First-principles data

We ran PBEsol on the band of the antisymmetric deformation of CH3 bonded to N (12 modes per cell) at the reacting site after the step O-H* + Hf(NMe2)4 → O-Hf(NMe2)3* + HNMe2 on Ge(100)-(2×1):H,OH (one of each per dimer, OH at the same end of every dimer in a row) (cell area 1.3 nm²) (remark: the product may have lower forms) and found that its harmonic freq. (intensity-weighted avg.) is 1416 cm^-1. When the band of the antisymmetric C-H stretch of CH3 bonded to O (4 modes per cell) at the reacting site after the step O-H* + SiPh(OMe)3 → O-SiPh(OMe)2* + MeOH on a-SiO2 (4.1 OH/nm²) (cell area 1.5 nm²) is calculated with PBEsol (remark: such values missed their lab check in r2SCAN+rVV10; one small patch, and a learned potential made the glass; the product may have lower forms), the harmonic freq. (intensity-weighted avg.) is 3016 cm^-1. We ran r2SCAN+rVV10 on the band of the rock of GeH3 bonded to Ge (2 modes per cell) at the reacting site before the step GeH3* → GeH* + H2(g) (at two bonded surface atoms (Ge-GeH3 and Ge-H)) on otherwise H-passivated (110) surface of Si (cell area 1.3 nm²) and found that its harmonic freq. (intensity-weighted avg.) is 467 cm^-1 and its harmonic vibrational frequency upon H-to-D isotopic substitution is 341 cm^-1. We ran PBEsol at r2SCAN's lattice on a Si_Hf-W_Hf pair in monoclinic hafnium oxide (charge +2, C1 symmetry, local vibrational mode: the highest of 2, mainly a stretch of O-Si) (remark: its lab check passed, but had no case like this) and found that its harmonic vibrational wavenumber is 921 cm^-1. When a C_Si-Cl_C pair in 4H-silicon carbide (4H polytype, charge +3, Cs symmetry, local vibrational mode: the 3rd highest of 4, mostly of atoms other than the defect's C, in a phonon gap) is calculated with r2SCAN (remark: its lab check passed, but had no case like this), the harmonic vibrational wavenumber is 652 cm^-1. When the band of the antisymmetric C-H stretch of CH3 bonded to O (mixed with the symmetric C-H stretch of CH3 bonded to C; 2 modes per cell) at the reacting site after the step N-H* + Hf(MeCp)2Me(OMe) → N-Hf(MeCp)2(OMe)* + CH4 on β-Si3N4(0001) with 6.0 NH2 and 6.0 NH per nm² (1.5 nm² cell) is calculated with rev-vdW-DF2 (remark: such values missed their lab check in r2SCAN+rVV10; the product may have lower forms), the harmonic freq. (intensity-weighted avg.) is 2939 cm^-1. When a Ga_Al-H_i pair in corundum (alumina) (charge -1, C3 symmetry, local vibrational mode: the highest of 2, mainly a stretch of Ga-H) is calculated with RPBE at r2SCAN's lattice (remark: rough, as the stretch pulls hard on its neighbours), the harmonic vibrational wavenumber is 2163 cm^-1. We ran PBEsol on the band of the twist of NH2 bonded to two Mo (one mode per cell) at the reacting site after the step NH3 → NH2* + H* (NH3 dissociates at a bond to H) on Mo(110) with no preadsorbed species (cell area 1.1 nm²) (remark: such values missed their lab check in r2SCAN+rVV10; the product may have lower forms) and found that its ω_harm is 632 cm^-1.